Relaxed structures from a DFT study of a Ga vacancy near the interface of HfO2 on GaAs(110)

They can include metastable forms and reference structures, such as a clean host or a free molecule. Learned potentials proposed many of the starting structures, and made any amorphous part.

A periodic cell (As96Ga95H8Hf78O156, net moment 1 μB), relaxed in HSE06:
433
Lattice="11.3358 12.0234 0 -11.3358 12.0234 0 -0.0142 0.5917 27.5038" pbc="T T T"
As -4.165 12.072 0.067
Ga -3.096 14.277 0.123
Ga 8.212 14.29 0.11
As -10.087 12.126 0.297
As 1.244 12.122 0.329
As -4.427 16.378 0.286
As 6.959 16.423 0.303
As 1.32 4.045 0.445
Ga -8.513 14.079 0.426
Ga 2.818 14.059 0.429
As 1.326 16.062 0.433
Ga 8.687 10.369 0.47
Ga 2.609 10.118 0.613
Ga -8.672 10.155 0.57
Ga -2.493 10.321 0.622
Ga -2.845 18.188 0.629
Ga -2.741 6.176 0.698
As -3.937 8.314 0.688
As 7.306 8.325 0.66
As 1.289 20.103 0.715
Ga 2.621 6.045 0.797
Ga 2.628 18.052 0.795
As 1.24 8.075 0.914
As -1.533 2.141 2.174
Ga -5.475 12.213 2.195
Ga 5.884 12.269 2.2
As -1.495 14.17 2.213
Ga 0.017 0.212 2.394
As -7.015 10.245 2.361
As 4.327 10.307 2.4
Ga 0.004 12.171 2.428
As -7.036 14.139 2.401
As 4.309 14.169 2.392
Ga -5.685 16.199 2.406
Ga 5.672 16.216 2.392
Ga -0.066 4.053 2.465
As 4.304 6.213 2.499
Ga -5.617 8.245 2.502
Ga 5.678 8.234 2.521
Ga -0.023 16.095 2.458
As 4.327 18.244 2.491
As -1.379 22.259 2.543
As -1.277 6.166 2.629
As -1.384 18.15 2.554
As -1.159 10.047 2.678
Ga -0.085 20.211 2.697
Ga 0.361 7.963 3.423
Ga 2.617 6.322 4.33
As 2.776 10.121 4.348
As -4.249 12.189 4.335
As 7.103 12.203 4.339
Ga -2.827 14.179 4.295
Ga 8.526 14.191 4.291
As 1.447 4.125 4.384
Ga -8.461 10.241 4.389
As -9.906 12.23 4.415
As 1.514 12.266 4.429
Ga -8.415 14.177 4.43
Ga 2.978 14.236 4.44
As -4.266 16.175 4.407
As 1.47 16.186 4.404
As 7.063 16.161 4.407
Ga -2.863 6.12 4.47
As -4.205 8.197 4.487
As 7.109 8.197 4.487
Ga -2.801 10.234 4.457
Ga 8.504 10.216 4.497
Ga -2.865 18.171 4.494
Ga 2.869 18.218 4.477
As 1.472 20.234 4.546
Ga -0.051 8.168 6.165
As -1.414 2.173 6.329
As 4.146 6.231 6.348
As 4.237 10.264 6.349
Ga 5.7 12.254 6.332
As -1.392 14.202 6.311
Ga 0.02 0.186 6.441
Ga 0.022 4.161 6.373
As -1.432 6.145 6.442
Ga 5.619 8.185 6.417
As -7.079 10.217 6.418
Ga -5.64 12.203 6.356
Ga 0.027 12.192 6.45
Ga -5.722 16.242 6.388
Ga 0.03 16.204 6.391
Ga 5.695 16.221 6.444
Ga -5.648 8.219 6.454
As -1.405 10.207 6.463
As -7.067 14.197 6.459
As 4.282 14.229 6.486
As -1.403 18.206 6.454
As 4.284 18.226 6.479
Ga 0.019 20.215 6.521
As -1.391 22.221 6.479
As 1.378 8.181 8.266
As 7.094 12.184 8.347
Ga -2.837 14.224 8.319
Ga 8.504 14.207 8.338
As 1.452 4.195 8.359
Ga 2.841 6.219 8.423
As 7.05 8.219 8.426
Ga -8.499 10.22 8.436
Ga 2.769 10.197 8.378
As -4.222 12.195 8.351
As -4.286 16.227 8.399
As 1.454 16.227 8.379
Ga -2.855 18.223 8.434
Ga -2.83 6.197 8.454
As -4.24 8.215 8.461
Ga -2.79 10.197 8.493
Ga 8.526 10.188 8.479
As -9.931 12.209 8.48
As 1.399 12.222 8.484
Ga -8.497 14.196 8.457
Ga 2.837 14.204 8.475
As 7.09 16.211 8.45
Ga 2.87 18.227 8.491
As 1.444 20.216 8.506
As -1.37 2.207 10.317
Ga 0.06 4.202 10.346
Ga -5.661 12.199 10.333
Ga 5.648 12.189 10.32
As -1.382 14.254 10.311
As -1.402 6.183 10.431
Ga -5.685 8.247 10.446
Ga 0.05 8.157 10.393
Ga 5.627 8.24 10.425
As 4.165 10.215 10.401
Ga -5.725 16.215 10.411
Ga 0.047 16.244 10.359
Ga 5.626 16.21 10.44
As -1.43 18.216 10.433
As 4.232 6.224 10.463
As -7.138 10.229 10.463
As -1.341 10.174 10.491
Ga 0.001 12.232 10.534
As -7.103 14.185 10.471
As 4.232 14.189 10.483
As 4.261 18.244 10.517
Ga 0.042 20.176 10.521
As -1.359 22.19 10.494
Ga 0.013 24.235 10.532
As -4.05 12.19 12.194
As 7.26 12.186 12.184
Ga -2.856 14.32 12.237
Ga 8.483 14.304 12.233
As 1.516 4.176 12.314
Ga -2.944 6.227 12.346
As 1.512 16.21 12.324
Ga -2.97 18.249 12.347
As -4.31 8.239 12.45
As 7.001 8.241 12.434
As -4.333 16.234 12.423
As 7.028 16.229 12.435
As 1.43 8.123 12.482
Ga -2.758 10.124 12.493
Ga 8.556 10.126 12.488
Ga -8.601 10.218 12.492
Ga 2.714 10.216 12.452
Ga 2.955 6.161 12.6
As -9.981 12.238 12.633
As 1.348 12.246 12.628
Ga -8.433 14.16 12.574
Ga 2.895 14.166 12.581
Ga 2.967 18.179 12.643
As 1.445 20.148 12.563
Ga -5.648 12.106 13.93
Ga 5.666 12.108 13.923
Ga -0.013 4.498 14.14
Ga -0.019 16.533 14.149
As -1.332 2.342 14.184
As -1.331 14.375 14.189
As -1.665 6.247 14.398
Ga -0.156 8.202 14.39
As -7.174 10.242 14.405
As 4.132 10.246 14.377
As -1.68 18.276 14.397
Ga -0.164 20.225 14.418
Ga -5.692 8.251 14.504
Ga 5.615 8.255 14.487
Ga -5.663 16.199 14.525
Ga 5.692 16.192 14.529
Ga -0.219 12.244 14.628
Ga 11.117 12.24 14.624
As -6.99 14.086 14.553
As 4.34 14.094 14.558
As 4.255 6.199 14.718
As -1.536 10.198 14.675
As 4.288 18.214 14.747
As -1.551 22.225 14.673
H -2.379 14.437 15.28
H 8.96 14.431 15.279
O 1.131 5.035 15.446
O 1.135 17.083 15.444
O -4.858 11.699 15.606
O 6.452 11.682 15.599
H -4.732 8.465 15.723
H 6.577 8.466 15.704
O -4.337 16.171 15.964
O 7.013 16.158 15.967
O 0.401 8.027 16.299
O 0.394 20.049 16.312
O 0.08 0.747 16.51
O 0.078 12.768 16.514
Hf 4.358 11.942 16.61
Hf -6.965 11.953 16.617
Hf -3.008 5.622 16.737
Hf -3.023 17.652 16.733
Hf 1.575 6.263 16.809
Hf 1.568 18.288 16.829
O -2.671 7.89 17.216
O -2.686 19.93 17.215
O -2.274 3.824 17.304
Hf -1.097 9.065 17.337
O -2.285 15.854 17.305
Hf -1.106 21.099 17.329
O -4.801 6.304 17.445
Hf -4.103 11.625 17.392
Hf 7.219 11.62 17.383
O -4.815 18.343 17.444
O -8.597 10.78 17.486
O 2.726 10.771 17.486
O -8.256 13.241 17.468
O -5.478 13.233 17.476
O 3.077 13.231 17.471
O 5.854 13.229 17.463
Hf -0.947 2.339 17.644
O 3.239 7.504 17.644
Hf -4.416 14.905 17.629
Hf 6.92 14.899 17.629
O 3.242 19.525 17.639
O 2.9 4.931 17.696
O -2.808 13.35 17.692
O 8.528 13.341 17.697
Hf -0.956 14.367 17.654
O 2.896 16.953 17.71
O -5.967 10.531 17.77
O 5.356 10.527 17.771
O -2.357 10.664 17.81
O 8.966 10.665 17.814
O -6.242 15.824 17.881
O 5.092 15.816 17.872
Hf 4.635 5.957 18.034
Hf 4.64 17.976 18.023
O 0.262 5.58 18.066
Hf -10.036 12.219 18.06
Hf 1.293 12.217 18.065
O 0.249 17.588 18.071
O 1.079 2.48 18.211
O 1.078 14.496 18.214
Hf -8.132 15.066 18.392
Hf 3.207 15.058 18.392
Hf -7.628 9.316 18.475
Hf 3.695 9.316 18.49
O -2.609 5.952 18.744
O 0.048 10.432 18.697
O -2.619 17.991 18.737
O 0.058 22.464 18.668
Hf -3.907 7.568 18.936
Hf -3.916 19.604 18.934
O -0.521 0.955 19.131
O -0.721 7.955 19.077
O -0.523 12.969 19.132
O -0.708 19.985 19.058
O -6.052 7.757 19.238
O 5.273 7.772 19.248
O -4.069 11.791 19.496
O 7.247 11.796 19.487
Hf -1.997 11.694 19.608
Hf 9.322 11.719 19.592
Hf -0.793 17.979 19.649
O -0.915 3.483 19.68
Hf -0.779 5.942 19.652
O -4.18 15.25 19.67
O 7.155 15.252 19.668
O -0.923 15.489 19.676
O 2.149 9.094 19.888
O -3.653 9.28 19.873
O 7.674 9.283 19.89
O 2.155 21.121 19.864
O -9.399 12.72 19.987
O 1.936 12.716 19.993
O -6.431 17.274 20.001
O 4.915 17.263 19.997
O 2.245 3.778 20.055
O -7 14.184 20.052
O 4.338 14.178 20.055
O 2.249 15.784 20.055
O -7.115 10.358 20.218
O 4.206 10.373 20.229
Hf 0.721 2.429 20.439
Hf 0.157 9.162 20.397
Hf 0.719 14.445 20.44
Hf 0.163 21.204 20.37
Hf -5.047 10.481 20.66
Hf 6.277 10.493 20.659
O -4.08 6.83 20.839
O -4.091 18.848 20.832
Hf -2.559 3.41 20.934
Hf -2.559 15.416 20.937
O -2.387 13.274 20.986
O 8.936 13.289 20.973
Hf -5.811 15.491 20.978
Hf 5.527 15.485 20.979
O 0.667 6.4 21.063
O -1.213 10.603 21.108
O 0.668 18.402 21.052
O -1.215 22.64 21.078
O -1.927 5.299 21.24
Hf -7.841 12.625 21.246
O -1.937 17.312 21.228
Hf 5.257 6.822 21.268
Hf 3.491 12.623 21.259
Hf 5.267 18.832 21.268
O 3.294 19.096 21.45
O 3.288 7.081 21.482
Hf 2.259 5.177 21.583
O -5.909 12.109 21.614
O 5.425 12.118 21.623
Hf 2.27 17.19 21.569
O -1.28 8.057 21.727
Hf -8.21 9.167 21.742
O -1.277 20.081 21.677
Hf 3.117 9.178 21.765
O -6.043 8.83 21.89
O 5.278 8.841 21.904
O 0.162 1.298 22.085
O 0.901 3.7 22.124
O 0.169 13.313 22.092
O 0.902 15.718 22.121
O -4.116 16.354 22.126
O 7.22 16.364 22.123
O 1.143 20.946 22.225
O 1.139 8.932 22.257
O 7.527 10.856 22.346
O -7.234 16.3 22.254
O 4.108 16.302 22.259
O -3.803 10.846 22.355
Hf -3.151 6.269 22.595
O -8.277 11.066 22.561
O 3.067 11.07 22.584
O -8.441 13.89 22.597
O 2.893 13.896 22.605
Hf -3.166 18.28 22.586
O -5.409 14.342 22.716
O 5.929 14.348 22.727
Hf -2.14 21.605 22.736
Hf -2.132 9.581 22.784
O -2.021 2.994 22.855
Hf -1.657 12.923 22.882
Hf 9.668 12.928 22.865
O -2.017 15.012 22.862
Hf 0.203 7.267 23.108
Hf 0.198 19.275 23.058
O -5.459 6.515 23.193
O -5.459 18.536 23.187
O -3.59 20.294 23.337
O 1.77 5.906 23.404
O -3.588 8.271 23.36
Hf -5.076 12.274 23.407
Hf 6.259 12.277 23.417
O 1.784 17.926 23.384
O -1.343 6.068 23.643
O -1.352 18.087 23.621
Hf 0.964 14.433 23.748
Hf 0.952 2.414 23.751
O -1.295 11.15 23.824
O -1.308 23.172 23.793
Hf -5.531 8.652 23.926
Hf 5.813 8.652 23.929
O -7.805 8.842 23.949
O 3.528 8.877 24.004
O -3.423 13.161 24.049
O 7.913 13.166 24.047
Hf -7.111 15.061 23.971
Hf 4.231 15.064 23.98
Hf -3.735 15.204 24.021
Hf 7.6 15.211 24.017
O -1.073 8.611 24.237
O -1.08 20.629 24.174
O -5.8 10.608 24.304
O 5.559 10.606 24.328
O -3.519 5.323 24.487
O -6.741 12.975 24.493
O 4.592 12.969 24.495
O -3.524 17.342 24.484
O -0.619 1.446 24.611
Hf -7.918 11.379 24.554
Hf 3.433 11.354 24.588
O -0.6 13.468 24.623
O -9.619 12.432 24.666
O 1.733 12.411 24.689
O 2.424 3.218 24.84
O 4.009 5.036 24.792
O 2.426 15.246 24.844
O 4.014 17.064 24.805
O 0.183 4.229 24.907
O 0.185 16.261 24.898
O -5.413 15.556 25.02
O 5.927 15.564 25.031
O 0.903 7.289 25.22
Hf -5.519 17.7 25.203
Hf 5.826 17.712 25.209
O 0.877 19.305 25.166
Hf 2.035 5.248 25.307
Hf 2.032 17.279 25.288
O 0.951 21.897 25.337
Hf -1.515 5.09 25.397
O 0.977 9.862 25.427
Hf -0.019 11.669 25.427
Hf -1.519 17.118 25.38
Hf -0.034 23.694 25.397
O -5.642 7.626 25.574
O 5.704 7.617 25.571
Hf 2.573 8.54 25.747
Hf 2.542 20.566 25.671
O -2.518 3.373 25.791
O -2.515 15.401 25.793
Hf -0.582 8.573 26.148
Hf -0.608 20.598 26.079
O -7.925 10.317 26.308
O 3.133 6.752 26.433
O 3.435 10.322 26.372
O 3.104 18.797 26.419
O -1.569 6.773 26.597
O -1.294 10.434 26.636
O -1.613 18.818 26.568
O -1.34 22.451 26.592
H -7.454 14.63 26.785
H 3.875 14.615 26.787
H -4.791 8.888 26.952
H 6.397 8.86 26.966
As 7.025 12.726 27.493

A periodic cell (As96Ga95H8Hf78O156, charge -1), relaxed in HSE06:
433
Lattice="11.3358 12.0234 0 -11.3358 12.0234 0 -0.0142 0.5917 27.5038" pbc="T T T"
As -4.278 12.136 0.008
Ga -3.134 14.302 0.117
Ga 8.231 14.291 0.115
As -10.088 12.134 0.304
As 1.268 12.11 0.301
As -4.443 16.407 0.294
As 6.935 16.409 0.292
As 1.316 4.053 0.436
Ga -8.513 14.085 0.437
Ga 2.824 14.065 0.436
As 1.319 16.067 0.431
Ga -2.626 10.373 0.496
Ga 8.696 10.373 0.469
Ga -8.676 10.161 0.575
Ga 2.759 10.167 0.64
Ga -2.847 18.212 0.627
Ga -2.795 6.179 0.661
As 1.303 8.107 0.732
As -3.992 8.32 0.659
As 7.32 8.338 0.659
As 1.293 20.107 0.719
Ga 2.624 6.044 0.813
Ga 2.625 18.051 0.8
Ga 5.807 12.106 2.115
As -1.516 2.184 2.198
Ga -5.494 12.223 2.201
As -1.528 14.2 2.189
Ga 0.014 0.23 2.404
As -7.025 10.248 2.373
Ga 0.01 12.235 2.379
As 4.326 14.123 2.387
As -7.042 14.159 2.416
Ga -5.706 16.237 2.418
Ga 5.66 16.187 2.399
Ga -0.03 4.1 2.475
As 4.301 6.252 2.527
Ga -5.634 8.242 2.507
Ga 5.612 8.354 2.484
Ga -0.04 16.111 2.452
As 4.325 18.23 2.497
As -1.332 6.183 2.586
As -1.354 10.223 2.562
As 4.202 10.319 2.577
As -1.393 18.166 2.558
As -1.383 22.278 2.555
Ga -0.093 20.228 2.699
Ga 0.05 8.229 2.822
As -4.258 12.191 4.349
As 7.06 12.188 4.293
Ga -2.831 14.182 4.296
Ga 8.502 14.165 4.295
As 1.471 4.189 4.411
Ga -8.471 10.247 4.401
As -9.904 12.248 4.426
As 1.38 12.299 4.425
Ga -8.427 14.209 4.443
Ga 2.95 14.173 4.41
As -4.266 16.176 4.415
As 1.463 16.166 4.395
As 7.081 16.172 4.407
Ga -2.85 6.15 4.499
Ga 2.779 6.306 4.498
As -4.224 8.195 4.496
As 7.077 8.199 4.465
Ga -2.826 10.223 4.504
Ga 8.473 10.217 4.501
Ga -2.884 18.192 4.496
Ga 2.856 18.206 4.477
As 1.468 20.233 4.548
As 1.648 8.472 4.631
As -1.416 2.173 6.33
Ga 5.654 12.167 6.297
As -1.409 14.193 6.327
Ga 0.013 0.183 6.446
Ga 0.02 4.169 6.386
Ga 0.068 8.149 6.438
As -7.083 10.203 6.428
As 4.216 10.169 6.428
Ga -5.65 12.193 6.369
Ga -5.664 16.192 6.44
Ga 0.026 16.188 6.385
Ga 5.686 16.184 6.432
As -1.404 6.171 6.468
As 4.26 6.169 6.473
Ga -5.662 8.197 6.47
Ga 5.653 8.182 6.45
As -1.388 10.155 6.491
Ga 0.004 12.169 6.465
As -7.066 14.186 6.473
As 4.272 14.184 6.46
As -1.404 18.196 6.452
As 4.278 18.199 6.479
Ga 0.011 20.21 6.521
As -1.397 22.217 6.477
As 7.081 12.161 8.329
Ga -2.824 14.196 8.35
Ga 8.496 14.187 8.334
As 1.453 4.184 8.378
Ga -8.503 10.208 8.442
Ga 2.807 10.175 8.438
As -4.222 12.175 8.363
As -4.249 16.196 8.446
As 1.455 16.202 8.375
As 7.083 16.194 8.447
Ga -2.831 18.203 8.45
Ga -2.828 6.177 8.457
Ga 2.866 6.191 8.492
As -4.245 8.195 8.473
As 1.414 8.159 8.505
As 7.086 8.197 8.459
Ga -2.791 10.176 8.493
Ga 8.533 10.181 8.487
As -9.932 12.199 8.486
As 1.402 12.188 8.493
Ga -8.497 14.186 8.468
Ga 2.839 14.172 8.456
Ga 2.865 18.206 8.489
As 1.444 20.201 8.506
As -1.374 2.194 10.32
Ga -5.662 12.186 10.339
Ga 5.662 12.177 10.321
As -1.362 14.222 10.331
Ga 0.056 4.191 10.359
Ga 5.645 8.225 10.446
Ga -5.708 16.194 10.441
Ga 0.061 16.217 10.362
Ga 5.623 16.19 10.436
As -1.408 18.194 10.447
As -1.414 6.164 10.457
As 4.258 6.201 10.524
Ga 0.049 8.13 10.529
Ga -5.691 8.23 10.453
As -7.139 10.215 10.469
As -1.344 10.151 10.511
As 4.191 10.206 10.464
Ga 0.017 12.198 10.544
As -7.1 14.173 10.483
As 4.231 14.169 10.475
As 4.258 18.226 10.519
Ga 0.05 20.163 10.524
As -1.347 22.18 10.501
Ga 0.016 24.227 10.538
As -4.054 12.181 12.203
As 7.274 12.178 12.187
Ga -2.842 14.299 12.249
Ga 8.488 14.296 12.242
As 1.518 4.165 12.329
As 1.522 16.19 12.329
Ga -2.958 6.206 12.359
As -4.31 16.214 12.442
As 7.019 16.211 12.44
Ga -2.952 18.233 12.354
As -4.315 8.227 12.458
As 7.022 8.227 12.452
Ga -2.765 10.116 12.498
Ga 8.569 10.117 12.493
Ga -8.6 10.209 12.495
Ga 2.731 10.201 12.496
Ga 2.97 6.139 12.65
As 1.448 8.107 12.574
As -9.977 12.229 12.64
As 1.359 12.225 12.644
Ga 2.905 14.145 12.578
Ga -8.43 14.15 12.582
Ga 2.969 18.164 12.645
As 1.451 20.137 12.567
Ga -5.653 12.099 13.934
Ga 5.682 12.097 13.926
As -1.327 2.339 14.195
Ga -0.01 4.498 14.153
As -1.32 14.363 14.201
Ga -0.008 16.521 14.153
As -1.669 6.241 14.408
Ga -0.159 8.196 14.425
As -7.178 10.235 14.411
As 4.16 10.231 14.407
As -1.666 18.266 14.405
Ga -0.157 20.221 14.42
Ga -5.695 8.244 14.509
Ga 5.644 8.242 14.506
Ga -5.643 16.182 14.534
Ga 5.69 16.18 14.533
Ga -0.211 12.232 14.634
Ga 11.123 12.235 14.629
As -6.988 14.081 14.561
As 4.346 14.078 14.557
As -1.543 10.196 14.684
As -1.542 22.22 14.678
As 4.291 6.181 14.755
As 4.288 18.204 14.751
H -2.366 14.425 15.294
H 8.965 14.421 15.29
O 1.143 5.051 15.445
O 1.146 17.074 15.445
O -4.858 11.691 15.607
O 6.48 11.693 15.599
H -4.738 8.462 15.729
H 6.604 8.461 15.723
O -4.32 16.156 15.969
O 7.014 16.154 15.967
O 0.399 8.025 16.321
O 0.4 20.048 16.316
O 0.082 0.743 16.514
O 0.082 12.764 16.518
Hf -6.967 11.949 16.618
Hf 4.366 11.949 16.614
Hf -3.012 5.621 16.738
Hf -3.011 17.647 16.738
Hf 1.57 6.265 16.826
Hf 1.57 18.287 16.827
O -2.678 7.902 17.217
O -2.677 19.925 17.215
O -2.278 3.824 17.309
Hf -1.102 9.076 17.337
O -2.275 15.851 17.311
Hf -1.101 21.099 17.332
O -4.805 6.306 17.439
Hf -4.108 11.62 17.393
Hf 7.225 11.617 17.387
O -4.804 18.332 17.44
O -8.599 10.777 17.485
O 2.736 10.776 17.484
O -8.255 13.237 17.47
O -5.477 13.229 17.474
O 3.08 13.236 17.469
O 5.858 13.228 17.468
Hf -0.947 2.342 17.649
O 3.237 7.504 17.638
Hf -4.412 14.9 17.632
Hf 6.922 14.898 17.631
O 3.239 19.526 17.635
O 2.895 4.932 17.71
O -2.805 13.346 17.702
O 8.532 13.342 17.703
Hf -0.947 14.366 17.651
O 2.895 16.955 17.712
O -5.968 10.528 17.773
O 5.367 10.527 17.766
O -2.359 10.67 17.82
O 8.973 10.666 17.815
O -6.242 15.819 17.868
O 5.093 15.817 17.865
Hf 4.638 5.956 18.017
Hf 4.638 17.977 18.019
O 0.249 5.566 18.066
Hf -10.037 12.217 18.062
Hf 1.298 12.214 18.066
O 0.248 17.589 18.066
O 1.081 2.48 18.209
O 1.08 14.502 18.212
Hf -8.128 15.062 18.392
Hf 3.209 15.06 18.392
Hf -7.632 9.313 18.478
Hf 3.703 9.315 18.482
O -2.614 5.961 18.739
O 0.063 10.437 18.678
O -2.614 17.988 18.74
O 0.061 22.462 18.671
Hf -3.915 7.575 18.93
Hf -3.914 19.601 18.931
O -0.518 0.953 19.132
O -0.714 7.961 19.066
O -0.519 12.976 19.135
O -0.707 19.984 19.061
O -6.059 7.76 19.233
O 5.277 7.766 19.232
O -4.08 11.8 19.496
O 7.252 11.798 19.49
Hf -2.009 11.717 19.606
Hf 9.324 11.72 19.597
O -0.917 3.477 19.677
Hf -0.786 5.954 19.651
O -4.178 15.255 19.669
O 7.155 15.255 19.668
O -0.918 15.499 19.68
Hf -0.788 17.976 19.65
O 2.155 9.097 19.871
O -3.664 9.284 19.871
O 7.674 9.284 19.88
O 2.153 21.119 19.866
O -9.398 12.721 19.988
O 1.939 12.721 19.989
O -6.995 14.184 20.049
O 4.342 14.183 20.049
O -6.422 17.269 19.989
O 4.916 17.265 19.99
O 2.25 3.768 20.055
O 2.252 15.789 20.056
O -7.121 10.363 20.219
O 4.215 10.371 20.219
Hf 0.72 2.429 20.439
Hf 0.163 9.174 20.381
Hf 0.721 14.45 20.441
Hf 0.162 21.202 20.375
Hf -5.055 10.488 20.659
Hf 6.282 10.492 20.661
O -4.086 6.831 20.831
O -4.088 18.852 20.828
Hf -2.558 3.41 20.934
Hf -2.558 15.43 20.938
O -2.395 13.288 20.983
O 8.94 13.29 20.973
Hf -5.809 15.493 20.977
Hf 5.529 15.489 20.98
O 0.67 6.396 21.05
O -1.213 10.613 21.088
O 0.669 18.409 21.052
O -1.213 22.641 21.081
O -1.931 5.301 21.231
O -1.935 17.323 21.231
Hf 5.259 6.815 21.263
Hf -7.844 12.632 21.251
Hf 3.495 12.629 21.252
Hf 5.262 18.833 21.265
O 3.291 7.08 21.455
O 3.292 19.101 21.451
Hf 2.263 5.177 21.572
O -5.915 12.114 21.617
O 5.425 12.118 21.621
Hf 2.268 17.194 21.572
O -1.279 8.062 21.696
Hf -8.212 9.173 21.745
O -1.278 20.085 21.683
Hf 3.123 9.177 21.753
O -6.047 8.834 21.886
O 5.287 8.837 21.886
O 0.166 1.3 22.087
O 0.896 3.705 22.117
O 0.164 13.321 22.088
O 0.901 15.724 22.119
O -4.119 16.364 22.122
O 7.222 16.367 22.123
O 1.142 8.931 22.233
O -7.229 16.31 22.25
O 1.142 20.949 22.228
O -3.808 10.855 22.347
O 7.534 10.863 22.344
O 4.111 16.312 22.254
Hf -3.158 6.273 22.588
O -8.281 11.072 22.562
O 3.058 11.073 22.564
O -8.444 13.905 22.593
O 2.897 13.904 22.593
Hf -3.167 18.293 22.588
O -5.41 14.348 22.715
O 5.928 14.352 22.718
Hf -2.138 21.61 22.744
Hf -2.133 9.588 22.758
O -2.014 2.999 22.851
Hf -1.663 12.933 22.88
Hf 9.672 12.93 22.867
O -2.021 15.024 22.861
Hf 0.203 7.265 23.08
Hf 0.198 19.28 23.065
O -5.457 6.519 23.185
O -5.459 18.541 23.181
O -3.589 8.278 23.344
O -3.594 20.301 23.335
O 1.778 5.906 23.387
Hf -5.079 12.281 23.409
Hf 6.26 12.286 23.414
O 1.781 17.929 23.386
O -1.346 6.072 23.625
O -1.353 18.093 23.623
Hf 0.959 14.438 23.749
Hf 0.949 2.428 23.751
O -1.306 11.157 23.806
O -1.304 23.177 23.796
Hf -5.531 8.657 23.918
Hf 5.799 8.656 23.921
O -7.804 8.851 23.949
O 3.532 8.854 23.958
O -3.427 13.17 24.047
O 7.917 13.174 24.038
Hf -7.114 15.072 23.971
Hf 4.231 15.071 23.977
Hf -3.739 15.214 24.02
Hf 7.612 15.218 24.022
O -1.073 8.613 24.195
O -1.078 20.634 24.18
O -5.797 10.612 24.304
O 5.544 10.613 24.299
O -3.52 5.337 24.484
O -6.747 12.98 24.485
O 4.593 12.983 24.49
O -3.528 17.352 24.484
O -0.616 1.452 24.611
Hf -7.921 11.381 24.557
Hf 3.421 11.378 24.566
O -0.612 13.478 24.616
O -9.614 12.444 24.67
O 1.725 12.446 24.664
O 2.423 3.231 24.838
O 4.009 5.047 24.791
O 2.425 15.257 24.832
O 4.014 17.07 24.802
O 0.185 4.243 24.898
O 0.183 16.265 24.899
O -5.417 15.564 25.019
O 5.931 15.57 25.019
O 0.89 7.291 25.176
Hf -5.52 17.711 25.209
Hf 5.825 17.713 25.209
O 0.884 19.313 25.166
Hf 2.035 5.268 25.299
O 0.966 9.885 25.34
Hf 2.032 17.283 25.293
O 0.962 21.904 25.331
Hf -1.512 5.109 25.388
Hf -0.017 11.68 25.415
Hf -1.52 17.123 25.383
Hf -0.028 23.699 25.401
O -5.646 7.63 25.564
O 5.693 7.625 25.563
Hf 2.557 8.557 25.708
Hf 2.547 20.57 25.677
O -2.508 3.393 25.78
O -2.525 15.411 25.791
Hf -0.589 8.588 26.106
Hf -0.602 20.603 26.087
O -7.92 10.322 26.314
O 3.436 10.328 26.312
O 3.115 6.773 26.426
O 3.107 18.801 26.423
O -1.587 6.802 26.579
O -1.321 10.441 26.603
O -1.601 18.818 26.566
O -1.315 22.457 26.595
H -7.459 14.645 26.79
H 3.867 14.655 26.776
H 6.443 8.895 26.942
H -4.901 8.851 26.965
As 7.068 12.736 27.457
